Computed values

| formula | space group | system | theory | result | experimental value |
|---|---|---|---|---|---|
| CaPt3SrZn | R3m | - | HSE06 | electronic density of states near the Fermi level (within about 0.2 eV) 0.243 states/eV per atom; modulus of rigidity (Hill average) 47.30 GPa; VRH Young's modulus 123.8 GPa; elastic stiffness coefficient c11 195.4 GPa; elastic stiffness coefficient c12 67.63 GPa; elastic stiffness coefficient c13 65.40 GPa | - |
| Cu4LiTi | F-43m | at the lattice parameters of LiZrCu4 | LDA | electronic density of states near the Fermi level (within about 0.2 eV) 0.799 states/eV per atom | - |
| Eu2O2Se | P-3m1 | -1% uniaxial strain along [11-20] | r2SCAN | electronic density of states near the Fermi level (within about 0.2 eV) 0.858 states/eV per atom; spin polarization near E_F 93.64 %; maximum spin magnetic moment on a single atom 6.147 Bohr magnetons; E(ε) − E(0) 0.658 meV/atom; uniaxial tensile stress (negative in compression) -1.120 GPa | - |
| HfO3Y2 | I4/mmm | - | r2SCAN | electronic density of states near the Fermi level (within about 0.2 eV) 0.327 states/eV per atom; orientationally averaged unscreened plasma frequency 5.483 eV; free-carrier plasma energy in the ab plane 6.509 eV; ħω_p,c 2.335 eV; mean ρ_0 × λ over crystal directions 12.53 10⁻¹⁶ Ω m²; (ρλ)_ab 9.246 10⁻¹⁶ Ω m² | - |
| C2N2TaZr3 | R-3m | ε_biax = +3% in the (0001) plane | r²SCAN+D3(BJ)-ATM | electronic density of states near the Fermi level (within about 0.2 eV) 0.298 states/eV per atom; E(ε) − E(0) 34.13 meV/atom; average in-plane normal stress (+ tensile, − compressive) 14.76 GPa | - |
| Au4Cu | I4/mmm | - | r2SCAN | electronic density of states near the Fermi level (within about 0.2 eV) 0.282 states/eV per atom; orientationally averaged unscreened plasma frequency 8.831 eV; free-carrier plasma energy in the ab plane 8.986 eV; ħω_p,c 8.511 eV; mean ρ_0 × λ over crystal directions 8.412 10⁻¹⁶ Ω m²; (ρλ)_ab 8.077 10⁻¹⁶ Ω m² | - |
| AuCu5Sn2 | I4/mmm | - | HSE06 | electronic density of states near the Fermi level (within about 0.2 eV) 0.259 states/eV per atom | - |
| LaHg3Al | I4mm | -0.5% biaxial strain in the (001) plane | r²SCAN+SOC | electronic density of states near the Fermi level (within about 0.2 eV) 0.405 states/eV per atom; E(ε) − E(0) 0.376 meV/atom; average in-plane normal stress (+ tensile, − compressive) -0.470 GPa | - |
| CGaW2 | R3m | - | HSE06 | electronic density of states near the Fermi level (within about 0.2 eV) 0.454 states/eV per atom; average Fermi velocity 5.847 10⁵ m/s | - |
| CrNi4 | I4/m | at the lattice parameters of WNi4 | BLYP | electronic density of states near the Fermi level (within about 0.2 eV) 1.555 states/eV per atom | - |
| Al2CoYZn | I4mm | - | LDA | electronic density of states near the Fermi level (within about 0.2 eV) 0.764 states/eV per atom | - |
| CoNiCuSn2 | P3m1 | - | r2SCAN | electronic density of states near the Fermi level (within about 0.2 eV) 0.550 states/eV per atom | - |
| Ga2NiRh3 | P-3m1 | sheared by +2.25% between the [0001] and [11-20] axes | HSE06 | electronic density of states near the Fermi level (within about 0.2 eV) 0.182 states/eV per atom; spin polarization near E_F -14.70 %; maximum spin magnetic moment on a single atom 1.383 Bohr magnetons; E(ε) − E(0) 1.910 meV/atom; σ_shear 2.038 GPa | - |
| Au2LuMgZn2 | P-3m1 | at the lattice parameters of MgLaAu2Zn2 | HSE06 | electronic density of states near the Fermi level (within about 0.2 eV) 0.363 states/eV per atom | - |
| AgCoP | P4/nmm | - | LDA | electronic density of states near the Fermi level (within about 0.2 eV) 0.921 states/eV per atom; maximum spin magnetic moment on a single atom 0.000 Bohr magnetons | - |
| Pt3V | Pm-3m | uniaxial strain ∥ [001]: -1.5% | PBEsol | electronic density of states near the Fermi level (within about 0.2 eV) 1.064 states/eV per atom; spin polarization near E_F 73.92 %; maximum spin magnetic moment on a single atom 1.422 Bohr magnetons; E(ε) − E(0) 2.591 meV/atom; uniaxial tensile stress (negative in compression) -3.818 GPa | unstrained Pt3V (phase not stated): ordered moment = 1 μB (for V, 1.7 K, atomically ordered) |